Computed values

Task: estimate the r²SCAN result for an In atom (bonded to 4 O; to 5 O without the defect; 1.93 Å from the defect) at an O vacancy (charge 0; the missing O was bonded to 1 In, 1 Ga and 1 Zn; nearest metals Zn at 1.4 Å, Ga at 1.7 Å, In at 1.9 Å, Zn at 2.8 Å and Zn at 3.4 Å) in reduced-density amorphous InGaZnO4 (ρ = 5.53 g cm⁻³) (remark: such values missed their lab check, which had only other elements; a learned potential made the glass).
Answer: C_Q(¹¹⁵In) -147 MHz and η (EFG) 0.77